DFT results

rhombohedral indium gallium zinc oxide (ZnInGaO4) (R3m), vanadium at the gallium position | r2SCAN with HSE06 band edges (remark: this method missed its lab check on levels) | ZPL (h⁺ capture at q = +1): 1.70 eV | relaxation energy for hole capture in charge state +1: 0.78 eV | mean phonon energy E_ph for capture of a hole by the +1 charge state: 76 meV | S (Huang–Rhys, lower bound) for h⁺ capture at q = +1: 10.3 | crossing-point barrier for nonradiative multiphonon hole capture by the center in charge state +1: 0.27 eV | FWHM at room temperature of the luminescence from hole capture by a centre of charge +1: 0.60 eV